Computed values

r²SCAN predicts that MoNi3P2 (Pmc2_1) has an absorption cross section per unit volume of a small sphere in water from 400 to 700 nm of 13 μm²/μm³ and an absorption cross section per unit volume of a small sphere in water from 700 to 1350 nm of 4.7 μm²/μm³. r2SCAN+rVV10 shifted to the HSE06 gap predicts that C16H20MnN8O6 (P-1) has a static refractive index n(0) of 1.82, an electronic contribution to the dielectric constant of 3.31, a real refractive index (589 nm) of 1.61, a birefringence Δn at long wavelengths of 0.494, a birefringence at a wavelength of 589 nm of 0.369 and a direct absorption onset at α = 1 μm⁻¹ of 1.89 eV.